Simulation summary

rutile (TiO$_2$), Ti vacancy (V$_{Ti}$), charge -3, spin 1/2, about C1 symmetry, nucleus: O with 3 Ti at 1.93 to 2.01 Å, 2.66 Å from the atom with the most spin by hybrid DFT (HSE06) (remark: this charge is never the stable one; the sign means little, as η is near 1) => ¹⁷O quadrupole coupling constant 1.62 MHz, electric field gradient asymmetry parameter 0.93